Computed values

We ran r²SCAN-D4/SMD//B3LYP-D4 on SiF$_3$–OSiH$_3$ + H2O (aqueous Si–O cleavage assisted by H$_3$PO$_4$, SiO$_2$ cluster model) (explicit solvation by 3 further H2O, 1 mol dm⁻³ etchant, by an associative mechanism) (remark: this method missed its lab check; in ωB97M-V/SMD it lies below a neighboring minimum, so is no barrier from that side) and found that its TS2 free energy referenced to the free reactants (H-transfer step, T = 25 °C) is 7.5 kJ/mol and its TS3 free energy referenced to the free reactants (H transfer, 25 °C) is 15.7 kJ/mol.